DFT results

Formula & Space group & Case & Theory & Remark & Result \\
\hline
amorphous SiO₂ with 4.1×10¹⁴ OH/cm² & - & MoO2Br2 adsorbed on a full inhibitor layer of acetic acid (bound by AcOH + OH* → C2H3O2* + H2O; 3.4 per nm²), 1.45 nm² surface unit cell & transition-state theory on optB88-vdW//r²SCAN+rVV10 & not checked against measurements; one patch of a glass that a learned potential made; the slab has a lower form; with estimated vibrations & Arrhenius Ea for molecular desorption at 400 °C 0.90 eV; log10 of the first-order rate constant for molecular desorption in s⁻¹ at 250 °C 9.3; log10 of the first-order rate constant for molecular desorption in s⁻¹ at 400 °C 11.2; log10 of the first-order rate constant for molecular desorption in s⁻¹ at 550 °C 12.4 \\
nitrided SiO2 on Si(001) & - & mean line of the regular Si atoms inside the Si in a stack & PBEsol on HSE06 geometries & one small model of the interface; the frozen core made Si's shifts 12% too large in test molecules & standard deviation of per-atom Si 2p shifts in the initial-state approximation 0.07 eV \\
CH₃CHCH adsorbate on Mo(110) & - & - & RPBE//rev-vdW-DF2 & the same calculation in rev-vdW-DF2 missed its lab check; some starts fell apart, so it may be short-lived & formation energy w.r.t. CH₄(g) + H₂(g) 2.43 eV \\
amorphous indium gallium zinc oxide with an atomic ratio of In:Ga:Zn = 3:1:2 & - & O atom (bonded to 3 In and 1 Zn; 2.26 Å from the defect) at interstitial H (charge -1; as a hydroxyl; nearest metals Zn at 2.3 Å, In at 2.4 Å, In at 2.7 Å, In at 2.8 Å and In at 3.0 Å) & r2SCAN & not checked against measurements; a learned potential made the glass; metals trap two of the electrons, and in HSE06 such forms are almost never as stable as charge +1; includes a lasting rearrangement of the glass; without the cell's charged background, about 0.2 eV higher per unit of positive charge; with the core hole its sign may differ & initial-state O 1s binding energy relative to the average for oxygen in the defect-free film -0.04 eV; initial-state ΔBE(O 1s) vs. the same atom without the defect 0.03 eV \\
amorphous InGaZnO4 (cooled at 3 K/ps) & - & Ga atom (bonded to 4 O; to 5 O without the defect; 3.85 Å from the defect) at an O vacancy (charge +2; the missing O was bonded to 1 In and 2 Ga; nearest metals Ga at 2.2 Å, In at 2.5 Å, Ga at 2.7 Å, Ga at 3.2 Å and In at 3.7 Å) & LAK on r²SCAN geometries & such values missed their lab check; a learned potential made the glass; includes a lasting rearrangement of the glass & nuclear quadrupole coupling constant C_Q of ⁷¹Ga -16.0 MHz \\
Cl substituting for Sc at the coincidence interface of Al3Sc(111) with Ti(0001) & - & one solute atom per 0.87 nm², matched at 1:4 surface cells, rotated by 0°, Ti strained by -1.6% and -1.6% & r2SCAN & this method missed its lab check; an idealized interface, with no sites tried inside the Ti; the conductor would break within itself first & Rice-Wang embrittlement energy per solute atom, signed negative for embrittlers and positive for cohesion enhancers, solute ending up on the Ti fracture surface -1.54 eV; ΔW_sep (solute on the Ti fracture surface) -0.28 J m-2 \\
F-modified α-Al₂O₃(0001) with 15.3 nm⁻² bridge-bonded F, after 2:1 F-for-O substitution of 4.4 O nm⁻² & - & surface unit cell of 1.37 nm² & HSE06//r²SCAN+rVV10 & a rebuilt layer, which a real surface needn't reach & energy of the slab's highest occupied electronic state, with the vacuum level at zero -10.55 eV; conduction band minimum of the slab relative to vacuum -2.55 eV \\
C at the (3 4̄ 0)/(2 1̄1 10) Σ75 asymmetric GB (52.2°) of fcc Cu & - & energetically lowest configuration sampled, 2.09 solute atoms per square nanometre & LAK + Landauer transport & the same calculation in r2SCAN missed its lab check on pure metals' clean boundaries; may depend on the cell's size; may not be converged & additional specific resistance due to the solute 0.113 fΩ m²; resistance–area product (RA) 0.315 fΩ m²; average electron reflection coefficient 26.9 %; specific Landauer conductance (per unit area) 0.8530 ×10¹⁵ S/m² \\
bare Ru(0001) & - & reaction HfCp2Cl2 → C10H9Cl2Hf* + H* (by C-H scission; HfCp2Cl2 = dichlorobis(cyclopentadienyl)hafnium) at a full inhibitor layer of (dimethylamino)trimethylsilane (bound by SiMe3(NMe2) → SiC5H14N* + ½ H2; 1.9 per nm²), 1.57 nm² cell & rev-vdW-DF2//r²SCAN+rVV10 & not checked against measurements; an unconfirmed saddle; the inhibitors move aside, over an unknown barrier & transition-state energy referenced to the reactants at infinite separation -0.12 eV; ETS − EIS, with the adsorbed state as initial state (IS) 0.38 eV; change in transition-state energy on inhibition, inhibited minus uninhibited, most favourable site on each surface 1.49 eV \\
beta-Si3N4 & P63/m & P on Si's site next to a vacancy of N, charge -1, spin 1/2, on the N site with 3 Si at a mean 1.74 Å, about C1 symmetry, nucleus: Si with 3 N at 1.78 to 1.83 Å, 2.82 Å from the atom with the most spin & HSE06 & this charge is never the stable one & site spin magnetisation (Voronoi-cell integration) 0.198 electrons; atomic s spin population ρs (PAW sphere) 0.043 electrons; l = 1 component of the spin population in the atom's PAW sphere 0.053 electrons; integrated d spin density inside the atomic PAW sphere 0.007 electrons \\
gas-phase reaction e + RuI₃ → RuI₂ + I⁺ + 2e & - & - & CCSD(T)//ωB97X-D3(BJ) & not checked against measurements; includes a large, rough spin-orbit shift & minimum energy thermochemically required for the reaction at 0 K 11.88 eV \\
Al2O3 on As-terminated In0.5Ga0.5As(001) & - & Al atom (bonded to 3 O at 1.81 to 1.85 Å and 1 As at 2.43 Å; 1.1 Å into the amorphous Al2O3 from the interface) in a stack & PBEsol ΔSCF on HSE06 geometries & atoms' shifts narrowly missed their lab check; one small model of the interface; the alloy is an ordered stand-in; the frozen core made Al's shifts 12% off in test molecules & core-level shift (CLS) of Al 2p from its mean binding energy at interior sites of the amorphous Al₂O₃ -1.10 eV; initial-state Al 2p CLS (vs. a-Al₂O₃ interior average) -0.31 eV; screening contribution to the Al 2p binding energy shift relative to the average in the amorphous Al₂O₃ interior -0.79 eV \\